{"formula": "two-atom system of uncharged Rb and Pt in free space", "case": "energies in the center-of-mass system, collision at zero impact parameter, lowest state found", "xc": "scalar-relativistic Hartree-Fock", "remark": "not checked against measurements; lacks spin-orbit coupling, which matters here", "distance of closest approach r0 at E = 3 eV [angstrom]": 1.982, "distance of closest approach r0 at E = 10 eV [angstrom]": 1.708, "distance of closest approach r0 at E = 30 eV [angstrom]": 1.463, "distance of closest approach r0 at E = 100 eV [angstrom]": 1.190}
{"formula": "two-atom system of uncharged V and Lu in free space", "case": "energies in the center-of-mass system, collision at zero impact parameter, lowest state found", "xc": "scalar-relativistic ωB97M-V", "remark": "not checked against measurements", "distance of closest approach r0 at E = 1000 eV [angstrom]": 0.616, "distance of closest approach r0 at E = 3000 eV [angstrom]": 0.4431}